Formula; System; Method; Remark; In-C bond length (4 nearest C atoms) [Å]; Harmonic indium–carbon stretch constant for the 4 closest carbon atoms [eV/Å²]
diamond (C); substitutional In atom, in the q = -1 charge state; PBEsol; from a small supercell, whose images affect the defect strongly; 1.89; 29.5